{"formula": "BiLa6Sb5", "sg": "C2/m", "xc": "HSE", "calculated band-gap energy [eV]": 0.00}
{"formula": "Y3VO5(OH)3", "sg": "P21/m", "xc": "HSE", "calculated minimum direct band gap [eV]": 3.62}